HSE06 gives an oxygen divacancy (Vac_O–Vac_O) in HfZrO4 in Pc, monoclinic (first O site with 2 Hf and 1 Zr neighbours (average 2.11 Å), second O site with 2 Hf and 2 Zr neighbours (average 2.19 Å), total moment 1 μB in the +3 charge state and 0 μB in the +2 state, +3 state in a metastable structure) (remark: one charge is never the lowest (negative U); the pair isn't bound at some charges) a mass-weighted displacement ΔQ between the charge states (+3/+2) of 2.71 amu^½ Å and a largest displacement of an atom between the charge states (+3/+2) of 0.11 Å.

HSE06 gives C on O's site in hexagonal La2O3 in P-3m1 (net spin 0 μB at charge +4 and 1 μB at charge +3, in a metastable form at charge +4) (remark: one charge is never the lowest (negative U)) a mass-weighted displacement ΔQ between the charge states (+4/+3) of 3.43 amu^½ Å and a largest displacement of an atom between the charge states (+4/+3) of 0.17 Å.

HSE06 predicts that osmium replacing magnesium (Os_Mg) in MgO in Fm-3m, cubic (total magnetic moment 3 μB for q = +3 and 2 μB for q = +2) has a mass-weighted displacement ΔQ between the charge states (+3/+2) of 1.04 amu^½ Å and a largest displacement of an atom between the charge states (+3/+2) of 0.09 Å.

HSE06 gives Sb on Zn's site in ZnTe in F-43m (net spin 0 μB at charge +1 and 1 μB at charge 0) a mass-weighted displacement ΔQ between the charge states (+1/0) of 11.43 amu^½ Å and a largest displacement of an atom between the charge states (+1/0) of 0.86 Å.

r2SCAN gives carbon replacing oxygen (C_O) in zincite (ZnO) (total magnetic moment 0 μB for q = +4 and 1 μB for q = +3) (remark: the same atoms are lower as another defect; one charge is never the lowest (negative U); an unsure charge correction) a mass-weighted displacement ΔQ between the charge states (+4/+3) of 6.69 amu^½ Å and a largest displacement of an atom between the charge states (+4/+3) of 0.44 Å.

DD-r2SCAN predicts that tungsten replacing aluminum (W_Al) in alpha-Al2O3 in R-3c, rhombohedral (total magnetic moment 0 μB for q = +3 and 1 μB for q = +2) (remark: a lower state was found) has a mass-weighted displacement ΔQ between the charge states (+3/+2) of 1.25 amu^½ Å and a largest displacement of an atom between the charge states (+3/+2) of 0.12 Å.

r2SCAN predicts that manganese replacing titanium (Mn_Ti) in anatase TiO2 in I4_1/amd, tetragonal (total magnetic moment 3 μB for q = 0 and 4 μB for q = -1) has a mass-weighted displacement ΔQ between the charge states (0/-1) of 1.41 amu^½ Å and a largest displacement of an atom between the charge states (0/-1) of 0.11 Å.

HSE06 predicts that the complex formed by a zinc vacancy defect and nitrogen replacing oxygen (Vac_Zn–N_O) in InGaZnO4 in P2/m, monoclinic (ordered cations, at the O site with nearest neighbours 2 Ga + 2 Zn (d_avg = 1.99 Å), spin moment 2 μB in the +1 charge state and 1 μB in the 0 charge state) (remark: one charge is never the lowest (negative U)) has a mass-weighted displacement ΔQ between the charge states (+1/0) of 2.95 amu^½ Å and a largest displacement of an atom between the charge states (+1/0) of 0.17 Å.

HSE06 gives the complex formed by nitrogen at an interstitial site and sulfur replacing carbon (N_i–S_C) in 4H-SiC (C(h) site, total magnetization 1 μ_B (q = 0) and 0 μ_B (q = -1), metastable structure at q = -1) (remark: one charge is never the lowest (negative U); one charge would lose its carrier to a band) a mass-weighted displacement ΔQ between the charge states (0/-1) of 1.00 amu^½ Å and a largest displacement of an atom between the charge states (0/-1) of 0.13 Å.

HSE06 gives the complex formed by an arsenic vacancy defect and silicon replacing arsenic (Vac_As–Si_As) in zinc-blende GaAs in F-43m, cubic (net spin moment: 1 μB for charge -1, 0 μB for charge -2, metastable defect configuration for charge -1) (remark: one charge is never the lowest (negative U); the pair isn't bound at some charges) a mass-weighted displacement ΔQ between the charge states (-1/-2) of 9.93 amu^½ Å and a largest displacement of an atom between the charge states (-1/-2) of 0.78 Å.

HSE06 predicts that C on O's site next to interstitial Li in alpha-quartz SiO2 in P3221 (net spin 1 μB at charge +2 and 2 μB at charge +1, in a metastable form at charge +2) (remark: one charge is never the lowest (negative U); it has rearranged away from the named sites; the pair isn't bound at some charges) has a mass-weighted displacement ΔQ between the charge states (+2/+1) of 5.84 amu^½ Å and a largest displacement of an atom between the charge states (+2/+1) of 1.76 Å.

HISS gives O on N's site in wurtzite AlN in P63mc (net spin 0 μB at charge +1 and 1 μB at charge 0) (remark: one charge is never the lowest (negative U)) a mass-weighted displacement ΔQ between the charge states (+1/0) of 1.98 amu^½ Å and a largest displacement of an atom between the charge states (+1/0) of 0.24 Å.